Simulation summary

PBEsol+DMFT run on Y2RhPd (Fm-3m), (110) surface, 4.8 Å film finished: computed energy gap = 0.00 eV